Computed values

formula & symmetry & case & functional & remark & result & experimental value \\
\hline
monoclinic Ga$_2$Hf$_5$O$_{13}$ & Cm, no. 8 & ISPIN = 1 & PBE & - & calculated band gap 2.78 eV & - \\
monoclinic K$_2$FeAlO$_4$ & Pc, no. 7 & - & r²SCAN+U & - & calculated least direct gap 3.59 eV & - \\
Sr3CrO5 & Pmmm & - & r²SCAN+U & - & formation energy -2.84 eV per atom & - \\
triclinic Sb$_6$O$_5$Cl$_8$ & P1, no. 1 & - & r²SCAN+D4 & - & magnetic moment 0.00 μB per atom & - \\
CoH3AsO6 & P21 & - & r²SCAN+rVV10 & - & formation energy -1.14 eV per atom & - \\
orthorhombic In$_4$SbAs$_3$ & Pmn2$_1$, no. 31 & - & r²SCAN+rVV10 & - & density 5.64 g/cm³; energy above competing phases 17 meV/atom; cohesive energy 3.12 eV/atom & - \\
enargite-type copper(I) tetrathiophosphate & - & - & r²SCANh & - & calculated least direct gap 2.28 eV; density 4.22 g/cm³; energy above competing phases -95 meV/atom & - \\
tetragonal SrGeN$_2$ & I$\bar{4}$2d, no. 122 & - & PBE & - & density 5.30 g/cm³; energy above competing phases -92 meV/atom; cohesive energy 4.49 eV/atom & - \\
tetragonal Li$_2$MgGe & P4/mmm, no. 123 & - & r2SCAN & - & volume 16.6 Å³ per atom & - \\
orthorhombic SrPdAl$_2$ & Cmcm, no. 63 & element: H & r2SCAN & - & calculated band gap once filled with H 0.00 eV & - \\
trigonal CsRbGeF$_6$ & P312, no. 149 & - & HSE06 & - & calculated band gap 7.97 eV & - \\
hexagonal Sc$_5$CAs$_3$ & P6$_3$/mcm, no. 193 & - & r2SCAN & the magnetic order is undecided & magnetic moment 0.05 μB per atom & - \\
orthorhombic MnAl$_6$ & Cmcm, no. 63 & - & r2SCAN & - & density 3.39 g/cm³; energy above competing phases 16 meV/atom; cohesive energy 3.66 eV/atom; states at Fermi level 0.30 per eV per atom & density = 3.307 g/cm³ (X-ray) \\
orthorhombic TiFe & Cmmm, no. 65 & transition: Curie & PBE force theorem & - & Curie-Weiss temperature by the force theorem 706 K; magnon bandwidth by the force theorem 446 meV; spin-wave stiffness by the force theorem 251 meV Å² & TiFe (Pm-3m): Curie-Weiss temperature = -22 K \\
tetragonal Ag$_2$MgO$_2$ & P4$_1$2$_1$2, no. 92 & ion: Ag, by: vacancy, directions: 3 & r²SCAN (on a learned potential's structures, which DFT didn't relax again where its forces were small, with any size correction from that potential's own relaxations) & - & migration barrier for Ag by vacancies in all three directions 0.42 eV & - \\
Li3Sb & Fm-3m & - & PBE & - & density 3.37 g/cm³; energy above competing phases -74 meV/atom; cohesive energy 2.52 eV/atom & density = 3.29 g/cm³ (β) \\
orthorhombic Gd$_2$Yb$_5$O$_8$ & Cmmm, no. 65 & - & r2SCAN & - & largest atomic moment 6.83 μB; magnetisation 0.00 T; size of the spin polarisation at Fermi level 37 %; lead of parallel spins over the best other order -1 meV per magnetic atom & - \\
orthorhombic Mg$_2$IrH$_5$ & Cmcm, no. 63 & - & r²SCAN+rVV10 & - & volume 8.9 Å³ per atom & - \\
monoclinic LiHo(CN$_2$)$_2$ & C2/m, no. 12 & - & r²SCAN+rVV10 & 4f levels left out & calculated least direct gap 3.60 eV & - \\
tetragonal Rb$_2$MgCrCl$_6$ & I4/mmm, no. 139 & - & r²SCAN+U+rVV10 & - & largest atomic moment 3.45 μB; magnetisation 0.19 T; lead of parallel spins over the best other order 1 meV per magnetic atom & - \\
Fe2TaGa & Fm-3m & no spin & r2SCAN & - & bulk modulus 244 GPa & - \\
cubic Ni$_2$ZnSn & Fm$\bar{3}$m, no. 225 & - & r2SCAN & - & formation energy -0.16 eV per atom & - \\
Mg3BiSb & P3m1 & - & r²SCAN+rVV10 & - & volume 26.7 Å³ per atom & - \\
Cu3Au-type Pt$_3$Zn & - & - & PBE & - & bulk modulus 213 GPa & - \\